We ran optB86b-vdW on the Ni_Cr defect in NaCaCrH₆ (F4̄3m, no. 216) (1 of 4 replaced) (remark: doubtful: the moment doesn't fit the electron count, so bands are partly filled on this k-mesh) and found that its net μ_spin per cell is 8.605 Bohr magnetons and its largest atomic spin magnetic moment is 2.619 Bohr magnetons. When Cu6InSn (P-6m2) is calculated with r2SCAN, the lattice parameter along the a axis is 5.467 Å and the c-axis lattice parameter is 4.306 Å. We ran r2SCAN+rVV10 on the Pd_Al defect (next to 8 Al and 4 Ti) in HfGa2-type TiAl₂ (1 of 16 replaced) and found that its ΔE_sub is -0.7 eV. When InGa₃N₂As₂ (010) (Cm, no. 8) (t_film = 5.4 Å) is calculated with r2SCAN, the average distance from each atom to its closest neighbor is 2.081 Å, the slab thickness between the outermost nuclei is 4.746 Å and the minimum atomic pair distance r_min is 1.875 Å. We ran LDA on HfPdIn (P6̄2m, no. 189) (remark: doubtful: it includes the strain energy of another functional's geometry) and found that its E_form is -0.6 eV/atom. We ran r2SCAN on Ag substituting for Sr (next to 1 Br, 2 Cl and 3 P) in Sr4P2ClBr (P2/m) (1 in 16) and found that its lattice parameter along the a axis is 7.744 Å, its lattice parameter b is 4.412 Å, its c-axis lattice parameter is 7.615 Å, its mean dopant–neighbour distance over the 6 closest atoms is 2.922 Å and its volume change per atom is -0.919 %. We ran PBEsol on the N_O defect (4-fold site) in Y₆BiO₁₂ (R3̄, no. 148) (8.33% N doping) and found that its near-Fermi-level density of states (DOS, window half-width ≈ 0.4 eV) is 0.067 states/eV per atom. When a (112̄0)-oriented slab of NiSn (~14 Å thick, outermost Sn replaced by Sb) is calculated with LDA, the E_vac − E_F is 4.8 eV. When Pb3Mg2Sn3S8 (Cm) is calculated with PBEsol, the E_form is -0.7 eV/atom. We ran r2SCAN+rVV10 on the (110) surface of Nb8Ni (I4/mmm) (13.5 Å film) and found that its surface energy is 2.8 J m-2. When a (101̄0)-oriented slab of ScZr₂N₃ (parent-cubic {211} orientation, with a thickness of about 11 Å) is calculated with BEEF-vdW, the E_vac − E_F is 4.2 eV. When Ba₂CdB₂O₆ (100) (C2/m, no. 12) (t_film = 4.2 Å) is calculated with PBEsol, the valence band maximum below the vacuum level is 3.9 eV. When Mg₆Pt₂Ag (101̄0) (P3̄m1, no. 164) (t_film = 8.0 Å) is calculated with r2SCAN+SOC (remark: doubtful: it includes the strain energy of another functional's geometry), the surface energy is 1.1 J m-2. We ran r2SCAN on Fe₅Co (P1̄, no. 2) and found that its calculated band gap is 0.0 eV. We ran r2SCAN+rVV10 on the Mn_As defect in CdAs₂ (I4₁22, no. 98) (1 of 16 replaced) and found that its net μ_spin per cell is 4 Bohr magnetons and its largest atomic spin magnetic moment is 3.897 Bohr magnetons. When a neutral Mn-on-Rb antisite in Rb2Mn3Se4 (Ibam) (36-atom cell, from the pure elements) is calculated with HSE06 (remark: not the ground state; doubtful: it includes the strain energy of another functional's geometry), the formation enthalpy is 3.6 eV.